Calculated properties

HSE06 on r²SCAN geometries predicts that a Ga atom (bonded to 4 O; 3.49 Å from the defect) at interstitial H (charge +1; as a hydroxyl; nearest metals Ga at 2.4 Å, Ga at 2.4 Å, Ga at 2.6 Å, Ga at 2.7 Å and Ga at 3.4 Å) in amorphous Ga2O3 (remark: such values missed their lab check; a learned potential made the glass) has a ⁷¹Ga quadrupole coupling constant (C_Q) of 27.4 MHz. LDA predicts that 12.5 cat.% Al-doped tetragonal (P42/nmc) ZrO2 with charge-compensating vacancies on 3.12% of the oxygen sites and the dopants filling consecutive cation planes perpendicular to the c axis of the polar phase (unstrained Zr28Al4O62 supercell) (remark: not checked against measurements) has a minimum pseudocubic lattice parameter of 4.988 angstrom, a second-longest pseudocubic lattice parameter of 5.021 angstrom and a pseudocubic long-axis length of 5.092 angstrom.